{"formula": "pristine Ru(0001)", "case": "one impact of a neutral 15 eV Ar atom, incidence along the surface normal, lateral distance 0.77 Å to an Ru atom at the top and 1.30 Å to an Ru atom 2.0 Å below the top, slab temperature 0 K", "xc": "r2SCAN molecular dynamics", "remark": "one trajectory, not a mean", "maximum depth d_max of Ar below the topmost host atom (negative above it) [Å]": -1.28, "distance of closest approach between the projectile and any Ru atom [Å]": 1.66, "maximum E_recoil over all Ru atoms of the slab [eV]": 5.34}
{"formula": "unterminated amorphous Al2O3", "case": "one impact of a neutral 50 eV Ar atom, normal incidence, impact line 0.83 Å from an O atom 1.5 Å below the top and 1.21 Å from an Al atom 1.9 Å below the top, slab at 0 K", "xc": "r2SCAN molecular dynamics", "remark": "one trajectory, not a mean; a learned potential made the glass", "maximum depth d_max of Ar below the topmost host atom (negative above it) [Å]": 5.11, "distance of closest approach between the projectile and any Al atom [Å]": 1.62, "distance of closest approach between the projectile and any O atom [Å]": 1.54, "maximum E_recoil over all Al atoms of the slab [eV]": 7.17, "maximum E_recoil over all O atoms of the slab [eV]": 12.88}